{"formula": "hydroxylated hexagonal La2O3(0001) surface at a coverage of 10.0 OH nm⁻²", "case": "N atom (in C4H12N2Zr; bonded to 2 C and Zr; one of 2 alike) of the adsorbed product of the step O-H* + O-Zr(NMe2)3* → (O)2Zr(NMe2)2* + HNMe2 (earlier: Zr(NMe2)4 binds at O-H and loses NMe2 as HNMe2), coverage 0.83 × 10¹⁴ cm⁻²", "xc": "HSE06 ΔSCF on r2SCAN+rVV10 geometries", "remark": "not checked against measurements; one of several forms of this termination; the surface is metastable, as it has a lower form; the product may have lower forms; a little less sure, as it converged slowly", "core-level N 1s binding-energy shift (relative to N bonded to 2 C and Zr in gaseous Zr(NMe2)4) [eV]": -1.93}